Calculated properties

| crystal | symmetry | theory | electronic density of states near the Fermi level (within about 0.2 eV) [states/eV per atom] | G_VRH [GPa] | polycrystalline Young's modulus (Hill) [GPa] | orientationally averaged unscreened plasma frequency [eV] | ρ × λ (directional average) [10⁻¹⁶ Ω m²] | ν (Hill average) |
|---|---|---|---|---|---|---|---|---|
| GaZnBa | No. 44 | PBEsol | 0.627 | 17.71 | 44.79 | 3.071 | 22.23 | 0.264 |